Compound & Space group & Method & Result \\
\hline
Cu3S2Te2V & Cmm2 & PET-OMAD-S (machine-learned potential) & energy of formation -0.41 eV/atom \\
Mg6S5Se & P-62m & HSEsol & computed smallest direct gap 4.142 eV \\